## Pb₅HgS₃Te₃ [P3m1]
DFT (PBEsol) results
volume per atom: 28.4 Å³/atom

## SnGe₂SeTe₂ [Cm], -1.5% uniaxial strain along [010]
r2SCAN meta-GGA results
unit cell dimension a: 18.67 Å
lattice parameter b: 4.140 Å
c-axis length: 4.445 Å
ρ_calc: 5.856 g/cm^3
average nearest-neighbour interatomic distance: 2.743 Å
shortest Ge nearest-neighbour distance: 2.634 Å

## C₅H₆N₂O₅ [P-1], at 2 GPa
HSE06+D3(BJ) results
remark: doubtful
electron band mass: 4.78 m_e

## Pd₂Sn₃Pb [Pn-3m]
LDA (VWN) results
remark: doubtful
density of states within about 0.4 eV of the Fermi energy: 0.402 states/eV per atom

## Al₅N₃PAs [R3m]
r2SCAN meta-GGA results
unit cell dimension a: 3.384 Å
c-axis length: 43.00 Å
ρ_calc: 3.304 g/cm^3
average nearest-neighbour interatomic distance: 2.022 Å
shortest P nearest-neighbour distance: 2.230 Å
longest P–neighbour distance in the first coordination sphere: 2.305 Å

## CoCuAl [I4mm], +0.75% uniaxial strain along [100]
r2SCAN meta-GGA results
density of states within about 0.2 eV of the Fermi energy: 0.428 states/eV per atom
average vF: 4.393 10⁵ m/s

## Ag2PbVO4 [P-6m2]
DFT (PBEsol) results
density of states within about 0.2 eV of the Fermi energy: 0.191 states/eV per atom
near-EF spin polarization: 98.35 %
largest local magnetic moment (spin contribution): 1.118 μB

## ordered Pt₂Al₂.₅In₀.₅ [Cm]
r2SCAN+SOC results
density of states within about 0.2 eV of the Fermi energy: 0.171 states/eV per atom

## La₂CoNiC [P4/mmm]
MACE-MPA-0 (machine-learned potential) results
remark: without LO-TO splitting
highest phonon wavenumber at q = 0 (without LO–TO splitting): 783 cm-1

## BaTl₂Se₂O₈ [R-3m]
DD-r2SCANH results
calculated band gap: 6.91 eV

## SiMnSe₄ [C2/m]
optPBE-vdW results
density of states within about 0.2 eV of the Fermi energy: 0.241 states/eV per atom
near-EF spin polarization: 0.48 %
largest local magnetic moment (spin contribution): 2.893 μB

## InAl₅P₂As₄ [P3m1], at 2 GPa
DD-RSH-CAM results
calculated minimum direct band gap: 1.996 eV